Calculated properties

| Compound | Space group | Case | Theory | net magnetic moment μ [μB per atom] |
|---|---|---|---|---|
| tetragonal CuNpOP | #129 | +2.4% uniaxial strain along [001] | r2SCAN meta-GGA | 0.76 |
| tetragonal CdCrGa2Rh4 | #123 | - | r2SCAN+rVV10 | 0.00 |